First-principles data

When Cs2GeBr6 [#225] is calculated with GGA-PBEsol, the volume per atom is 34 A^3/atom. We ran HSE on Pb substituting for Ta in TaMo2CrN2 [P4mm] (1 in 4) (remark: doubtful) and found that its maximum atom-resolved spin moment is 2.636 Bohr magnetons. We ran GGA-PBEsol on ordered HfZr0.25Ti0.75O [#8] and found that its volume per atom is 14 A^3/atom. We ran GGA-PBEsol on the intermetallic RhNi4 (101) surface [#87] (9.0 Å film) and found that its magnetization M is 0.7 μ_B/atom.